Simulation summary

1. α-Bi<sub>2</sub>Se<sub>3</sub>, Pb<sub>Bi</sub>: HSE06 ε(0/−) − E<sub>v</sub> 0.00 eV, E<sub>c</sub> − ε(0/−) 0.79 eV
2. rhombohedral Ag3 N1 O3 Se1 (space group R3c, no. 161), C<sub>O</sub>: HSE06 ε(2+/+) − E<sub>v</sub> 0.24 eV, E<sub>c</sub> − ε(2+/+) 1.62 eV, ε(+/0) − E<sub>v</sub> 0.88 eV, E<sub>c</sub> − ε(+/0) 0.98 eV